Simulation summary

r2SCAN gives a (110)-oriented Pt₃AuZn₄ surface in P4/mmm (6.0 Å slab) a mean distance to the nearest neighbour of 2.632 Å, a distance between the film's outermost nuclei of 4.341 Å and a shortest distance between two atoms of 2.565 Å.
HSE06 gives S substituting for Se (site 1 of 2) in Y4AsSe3 in Cmmm (1 in 12) a density of states within about 0.4 eV of the Fermi level of 0.356 states/eV per atom.
r2SCAN predicts that a neutral Sn vacancy in Rh6In3B2Sn2 in P-62m (26-atom cell) has a mean outward shift of the defect site's first shell of neighbours of 0.086 Å and a largest shift of a host atom of 0.104 Å.
HSE06 gives Si substituting for Al in NbNiAl2 in P4/mmm (1 in 16) a density of states within about 0.4 eV of the Fermi level of 0.277 states/eV per atom.
HSE06 predicts that a Sm-on-La substitution (Sm_La) in LaSb₅O₁₂ in R-3m (1-in-4 replacement) (remark: doubtful) has a theoretical widest gap near the Fermi level of 2.999 eV.
r2SCAN gives Zn₃Cd₃S₄Se₂ in P1 an energy of formation of -0.82 eV/atom.
r²SCAN+D4 predicts that Mg₂Zn₂CdO₅ in Imm2 has a mean electron mass of 0.26 m_e.
r²SCANh gives the neutral Cu interstitial (Cuᵢ) in Zn₂Cr₃AlSe₈ in R-3m (28-site supercell) a theoretical gap between filled and empty levels of 0.000 eV, a net spin moment of the cell of 19 μB and a largest spin moment on one atom of 3.359 μB.
r2SCAN gives a B-on-C substitution (B_C) in TiTaAlC in P-6m2 (1-in-8 replacement) a substitution energy of 0.95 eV.
HSE06 gives the (11-20) surface of MgAuP in P3m1 (4.1 Å film) a theoretical band gap of 1.58 eV.
HSE06 predicts that a (110) slab of Li₂O (dilithium oxide) in P4₂/mnm (12.1 Å slab) has a theoretical smallest direct gap of 3.222 eV.
LDA predicts that neutral Al on the La site (Al_La) in MgLaCoAl₂ in P4/mmm (30-site supercell) has a density of states within about 0.4 eV of the Fermi level of 0.526 states/eV per atom.
HSE06 gives the (110) surface of Sn4GeSe5 in I4 (13.1 Å film) an ionization energy of 4.45 eV.
PET-OMAD-S (machine-learned potential) gives an Y-on-Sr substitution (Y_Sr) (9-fold site) in Sr₄Nb₃O₁₀ in I4/mmm (1-in-8 replacement) a substitution energy of 0.72 eV.
PET-MAD-S 1.6 (machine-learned potential) predicts that a Cd-on-Ag substitution (Cd_Ag) (site 1 of 3) in SrMg₂Ag₉ in C2/m (1-in-27 replacement) has a substitution energy of -0.17 eV.
PBEsol gives a (100)-oriented Ba₃IrO₇ surface in P4/mbm (11.6 Å slab) a work function of 4.57 eV.
PBEsol predicts that a (110)-oriented Ti₃Se₄ surface in C2/m (13.3 Å slab) has a density of states within about 0.2 eV of the Fermi level of 0.844 states/eV per atom.
r²SCAN+D4 gives a Cu-on-Hg substitution (Cu_Hg) (next to 1 Cl and 1 P) in Hg₂PCl₂ in C2/m (1-in-12 replacement) a net spin moment of the cell of 1 μB and a largest spin moment on one atom of 0.495 μB.
HISS gives Zr₂S in Cmcm (remark: doubtful: the average over energy may be far from the value at the Fermi level itself, and can even change the other way) a density of states within about 0.4 eV of the Fermi level of 0.323 states/eV per atom.
optPBE-vdW predicts that a thin (100)-oriented layer of BaMgIn₃ (ca. 7 Å thick, outermost indium exchanged for aluminum) has a work function of 3.45 eV.
PBEsol predicts that the (110) surface of InAlBi2 in I-42d (4.6 Å film) has a theoretical band gap of 0.86 eV.
r2SCAN predicts that GdY₃Sc₄O₁₂ in Pm has a net moment of 0.35 μB/atom.
HSE06 gives a (100)-oriented In₆P₅As surface in C2 (6.3 Å slab) an electron affinity of 4.37 eV.
rev-vdW-DF2 gives a S-on-Se substitution (S_Se) in InGa₃Te₃Se in P3m1 (1-in-4 replacement) (remark: doubtful: the reference from which the result counts may be unsound) a substitution energy of -0.19 eV.